Calculated properties

Crystal	Space group	System	Functional	Remark	Mean electron mass [m_e]
Cd1 Pb3 S2 Se2	R3m, no. 160	-	PBEsol	doubtful	0.14
SnZnSe2	R3m	-	r²SCAN+rVV10	doubtful	0.36
Ag1 Al2 Li1 Te4	I-4, no. 82	-	r2SCAN	-	0.21
rock-salt cesium fluoride	-	under biaxial strain of +0.75% in the (001) plane	r2SCAN	-	0.42